DFT results

V_O–NH complex near the a-Al2O3/β-Ga2O3(-201) interface, 1.1 Å into the a-Al2O3 from interface 1 by TASK (remark: one site in one model; one charge is only metastable; the glass itself may hold the carrier; the passivant doesn't stay bonded at the defect; its depth differs with its charge; the same calculation in HSE06 missed its lab check) => ε(+2/+1) above the β-Ga2O3 valence band maximum 0.09 eV